Calculated properties

formula	space group	functional	volume [Å^3/atom]
NaS2F2	C2/m	HSE06	17.2
MnZnSi	I4/mmm, #139	PBEsol	13.1